Computed values

Calculations on Ac₂BiO₂ [No. 64] with r2SCAN yield a total magnetic moment per atom of 0.0 μB per atom.
With r²SCAN+rVV10, we obtain for InAlTe2 [R3m] a total magnetic moment per atom of 0.0 μB per atom.
With r2SCAN, we obtain for Cs₅TlSc₂(BO₃)₄ [No. 2] a total magnetic moment per atom of 0.0 μB per atom.
Calculations on NaBi₃Se₅ [No. 12] with r²SCAN+rVV10 yield a total magnetic moment per atom of 0.0 μB per atom.
With r2SCAN, we obtain for In₇Se₂S₆ [No. 225] a total magnetic moment per atom of 0.0 μB per atom.
With r2SCAN, we obtain for PoO₃ (polonium trioxide) [No. 167] a total magnetic moment per atom of 0.0 μB per atom.
With r²SCAN+rVV10, we obtain for NaTlSe [No. 156] a total magnetic moment per atom of 0.0 μB per atom.
With r²SCAN+rVV10, we obtain for Ta₄As₃ [No. 12] a total magnetic moment per atom of 0.0 μB per atom.
With r2SCAN, we obtain for Sc₄RuIr₃ [No. 229] a total magnetic moment per atom of 0.0 μB per atom.
With r2SCAN, we obtain for Sc₃TaC₂N₂ [No. 166] a total magnetic moment per atom of 0.0 μB per atom.
With r²SCAN+rVV10, we obtain for Sc₄C₃ [No. 220] a total magnetic moment per atom of 0.0 μB per atom.
With r²SCAN+rVV10, we obtain for CuSiPS [No. 160] a total magnetic moment per atom of 0.0 μB per atom.
With r2SCAN, we obtain for KTi₂F₆ [No. 225] a total magnetic moment per atom of 0.3 μB per atom.
With r²SCAN+rVV10, we obtain for ordered Cs₀.₅Rb₁.₅MgI₄ [No. 6] a total magnetic moment per atom of 0.0 μB per atom.
Calculations on FeAl₂Si₂ [No. 12] with r2SCAN yield a total magnetic moment per atom of 0.0 μB per atom.
With r2SCAN, we obtain for Hf₂TiSiO₈ [No. 82] a total magnetic moment per atom of 0.0 μB per atom.